PdNi7Si8 (Cm), +1% biaxial strain in the (010) plane
functional: GFN1-xTB (tight binding)
remark: doubtful: it relaxed to a cell whose proportions differ from the given one's by over 8%
atomic volume: 14.3 Å^3/atom

orthorhombic V2Pt3 (Cmcm, orthorhombic)
functional: HSE03
D(E) averaged from about 0.2 eV below to about 0.2 eV above E_F: 0.775 states/eV per atom